According to r2SCAN with half a core hole, an O atom (neighbours Ga at 1.88 Å (which has 4 O), In at 2.01 Å (4 O), Zn at 2.05 Å (4 O)) in reduced-density amorphous InGaZnO4 (ρ = 5.53 g cm⁻³) (non-defective cell, melt-quench realization 7, spectrum broadened by 1 eV, photon energies calibrated using the experimental ZnO peak) (remark: not checked against measurements; a learned potential made the glass) has an O K-edge absorption cross section at the 1st of 4 peaks of 0.46 Mb, an oxygen K-edge photoabsorption cross section at peak 2 of 4 of 0.89 Mb, a σ_abs at the 3rd of 4 O K-edge peaks of 1.12 Mb and an O K-edge NEXAFS peak height (absolute cross section, 4th of 4 peaks) of 0.46 Mb.